| Crystal | Space group | System | Functional | Remark | Conduction-band effective mass [m_e] |
|---|---|---|---|---|---|
| ReVMo2S8 | Imm2 | ε_biax = +2.4% in the (010) plane | rev-vdW-DF2 | doubtful: the gap is so narrow that the bands may be inverted | 0.79 |
| MnCsFrF5 | Pmmm | at the lattice parameters of FrRbMnF5 | DFT-PBEsol | doubtful | 6.72 |
| SnSi2O6 | C222 | ε_biax = +1.2% in the (001) plane | DFT (r2SCAN) | - | 0.62 |
| La2FeAlO6 | C2/m | +3% biaxial strain in the (001) plane, other dimensions held | DFT (r2SCAN) | doubtful | 2.86 |